ωB97X-D3(BJ) run on gaseous AlH(SiMe3)⁺, singlet, cation of: hydrido(trimethylsilyl)aluminium finished: stockholder (Hirshfeld) charge on Al = 0.77 e, partial charge (Hirshfeld) of the lone H on central Al = -0.10 e, Hirshfeld charge on the trimethylsilyl ligand = 0.33 e
harmonic transition-state theory on r2SCAN+rVV10//rev-vdW-DF2 run on CNH(a) → CN(a) + H(a) on CoAl(110)-Al/Co (remark: the same calculation in rev-vdW-DF2 missed its lab check on barriers; the slab's lower magnetic state isn't used) finished: 200 °C forward rate constant, log10(k/s⁻¹) = 7.5, 300 °C forward rate constant, log10(k/s⁻¹) = 8.5, 400 °C forward rate constant, log10(k/s⁻¹) = 9.3, base-10 logarithm of the per-site reverse rate constant in s⁻¹ at 300 °C and unit coverages = 3.0
r2SCAN run on In-Zn-O in the amorphous phase (In:Zn at. ratio 5:1), Zn atom (neighbours O at 2.01, 2.09 and 2.13 Å; H at 1.76 and 1.85 Å; nearest metal Zn at 2.88 Å; 1.74 Å from the defect) at an O vacancy holding two H (charge 0; as two H on metals; the missing O was bonded to 4 In and 1 Zn; nearest metals Zn at 1.7 Å, In at 2.4 Å, In at 2.6 Å, In at 2.7 Å and In at 2.7 Å) (remark: such values missed their lab check; a learned potential made the glass) finished: zinc-67 quadrupolar coupling C_Q = -14.7 MHz, asymmetry parameter of the nuclear quadrupole interaction = 0.71
LAK run on YNiGa4 [Cmcm], r2SCAN structure, axes a < c < b finished: ⟨vF⟩ = 7.58 ×10⁵ m/s
r2SCAN-D4//ωB97X-D3(BJ) run on gas-phase dissociative electron attachment e⁻ + GeCp2 → GeCp⁻ (rearranged) + Cp (remark: not checked against measurements) finished: Eth (thermochemical, 0 K) = 1.88 eV
PBE0-D3(BJ)//ωB97X-D3(BJ) run on gas-phase ion-pair formation e⁻ + cod → C8H11⁺ (SMILES [CH]1/C=C\CC/C=C\C1) + H⁻ + e⁻, parent molecule: 1,5-cyclooctadiene (remark: not checked against measurements) finished: Eth (thermochemical, 0 K) = 9.60 eV
RPBE on rescaled r2SCAN geometries run on copper [Fm-3m], interstitial O paired with Zn substituting for Cu, supercell with 108 lattice sites (remark: not checked against measurements; only an order of magnitude, with no vibrational entropy) finished: common logarithm of the equilibrium pair formation constant at 100 °C (pairs over the product of unbound solutes, each normalised per host atom, at infinite dilution) = 2.2, common logarithm of the equilibrium pair formation constant at 400 °C (pairs over the product of unbound solutes, each normalised per host atom, at infinite dilution) = 1.8
HSE06//r2SCAN+rVV10 run on initially bare β-Si3N4(10-10), after adsorbing 1.5 Cl per nm², reaction Cl(g) → Cl(surface), 1.32 nm² cell (remark: not checked against measurements; a rebuilt layer, which a real surface needn't reach) finished: coverage-averaged reaction energy, 0 → this coverage = -4.32 eV
TASK on r2SCAN geometries run on SiGe (F-43m) at a substitutional C doping level of 2.2×10²⁰ cm⁻³ (Ge-site dopant fraction x = 0.926%), ordered-alloy model without spin-orbit coupling, periodic arrangement of neutral dopant atoms, undoped bulk r2SCAN cell dimensions (remark: not checked against measurements) finished: number of free carriers each dopant contributes to the host bands = 0.00
r2SCAN-D4//ωB97X-D3(BJ) run on ionizing collision of an electron with a free HfF4(NH3) molecule producing HfF3(NH3) + F⁺ + 2e (remark: not checked against measurements) finished: Eth (thermochemical, 0 K) = 24.52 eV
ωB97M-V//ωB97X-D3(BJ) run on dipolar dissociation (DD) channel e⁻ + RhCl2(NH2) → Cl⁻ + [RhCl(NH2)]⁺ + e⁻ (gas phase) (remark: not checked against measurements; a ground state's spin is unsure) finished: Eth (thermochemical, 0 K) = 7.86 eV
r2SCAN+rVV10 + transition-state theory with a kT/h prefactor run on a regular Hf-O bond near the interface of amorphous HfO2 on amorphous InGa3Zn2O8, 3.0 Å into the amorphous HfO2 from interface 1, total charge 0, reaction: Hf-O + H2O → Hf-OH + H-O (remark: one path at one site in one model; a route with other bond changes is lower; may include a change elsewhere in the stack; the reactants have a lower arrangement; not checked against measurements) finished: base-10 logarithm of the zero-point-corrected forward rate in s⁻¹ at 125 °C = -0.8, base-10 logarithm of the zero-point-corrected forward rate in s⁻¹ at 400 °C = 5.0
scalar-relativistic r2SCAN run on isolated neutral Cr–Mo atom pair, most stable electronic state found finished: energy separation of the two lowest-lying electronic configurations found at an internuclear distance of 1.1 Å = 0.93 eV, energy separation of the two lowest-lying electronic configurations found at an internuclear distance of 1.2 Å = 0.80 eV, energy separation of the two lowest-lying electronic configurations found at an internuclear distance of 1.3 Å = 0.77 eV, energy separation of the two lowest-lying electronic configurations found at an internuclear distance of 1.4 Å = 0.83 eV, energy separation of the two lowest-lying electronic configurations found at an internuclear distance of 1.5 Å = 0.96 eV
ωB97M-V//ωB97X-D3(BJ) run on gas-phase DI process e⁻ + InCl(NH2)2 → 2e⁻ + InCl(NH2)⁺ + NH2 (remark: not checked against measurements) finished: Eth (thermochemical, 0 K) = 10.43 eV
r2SCAN+rVV10 run on a 4-atom Pd cluster on Si(111), with one CH3 on each top Si atom, lowest heaped or upright form finished: d_min(Pd-Pd) in the cluster = 2.53 Å, shortest distance to a surface H atom = 2.06 Å, sum of the Bader charges of the cluster atoms = -0.02 e, net Hirshfeld spin moment of the cluster = 2.1 Bohr magnetons, cluster adhesion energy referenced to the unrelaxed gas-phase cluster in its supported shape (positive means bound) = 1.27 eV
r2SCAN run on w-aluminum nitride, aluminum interstitial, charge state +1, Cs symmetry finished: Al–N bond length (shortest at the defect, 72-site supercell) = 1.831 Å, total spin moment m_spin = 0 Bohr magnetons
optB86b-vdW run on a bilayer of α-In2Se3 (fourfold side down) on α-In2Se3 (fourfold side up) in AcBbA AbBcA stacking, sites lettered from the bottom, anions in capitals (remark: not checked against measurements; a layer's own planes slip at some shifts, so it may keep its form only by symmetry; sensitive to the choice of valence shells) finished: interlayer sliding energy measured from the AcBbA BcCaB registry = 97.26 meV per unit cell, interlayer separation measured between the facing planes of atoms = 3.810 Å
HSE06 run on V_O defect in the TiN(001)–m-ZrO2(010)–TiN(001) sandwich, 4.6 angstrom from the electrode's outer atomic plane at interface no. 1, inside monoclinic ZrO2, bonding partners 3 Zr, 9.2×10¹³ per square centimetre (remark: one site in one model; includes another atom's leaving its site) finished: defect charge state with EF aligned to the electrode Fermi level = 2 e, defect-to-electrode electron transfer (Bader charge analysis) = 0.78, shortest Zr···Zr distance across the vacancy site = 4.52 Å
r2SCAN run on molybdenum monocarbide [P-6m2], aluminum diffusing by the vacancy mechanism, substitutional on the C site, paired with V_C finished: aluminum Bader net charge in the minimum-energy state = 1.79 e, magnetic moment of Al in the lowest-energy state = 0.0 Bohr magnetons, defect-induced volume change upon relaxation, lowest-energy state = 10.4 Å³, shortest Al-Mo distance in the lowest-energy state = 2.33 Å, shortest Al-C distance in the lowest-energy state = 2.81 Å
LAK on r2SCAN geometries run on amorphous In-Ga-Zn-O (In:Ga:Zn = 4:1:1), O atom (bonded to 4 In; 3.17 Å from the defect) at interstitial H (charge -1; as a hydroxyl; nearest metals In at 2.3 Å, Zn at 2.4 Å, In at 2.6 Å, In at 2.7 Å and In at 3.4 Å) (remark: such values missed their lab check; a learned potential made the glass; it may ionize in a larger cell; metals trap two of the electrons, and in HSE06 such forms are almost never as stable as charge +1; includes a lasting rearrangement of the glass) finished: ¹⁷O QCC (C_Q) = 1.88 MHz
HSE06 on r2SCAN geometries run on amorphous In-Ga-Zn-O (In:Ga:Zn = 1:2:1), O atom (bonded to 1 In and 2 Ga; 2.99 Å from the defect) at an O vacancy (charge 0; the missing O was bonded to 3 In and 1 Ga; nearest metals In at 1.3 Å, Ga at 2.0 Å, In at 2.4 Å, In at 2.5 Å and Zn at 3.1 Å) (remark: such values missed their lab check; a learned potential made the glass) finished: ¹⁷O QCC (C_Q) = 5.74 MHz
RPBE//rev-vdW-DF2 run on the reaction CH3NCH2* → CH2NCH2* + H* on N/Ti-terminated TiN(100) (remark: not checked against measurements) finished: reaction energy with each species adsorbed separately = 0.89 eV
PBEsol run on Al-site P at the symmetric tilt grain boundary with (112) boundary plane and [1-10] tilt axis in θ-CuAl2, 1 solute atom per 0.83 nm² (remark: not checked against measurements; the fracture surfaces are metastable) finished: Rice-Wang ΔW_sep per solute, most favorable free-surface site on either side of the fracture (< 0 embrittling) = -1.24 eV
RPBE run on Cu2Al3 [P-3m1], migration of a lattice Cu atom into a neighboring V_Cu site, jump vector (0.33, 0.67, -0.68) in fractional coordinates, jump length 4.14 Å (remark: not checked against measurements; the jump passes through an intermediate minimum) finished: saddle-point energy relative to the initial state = 1.31 eV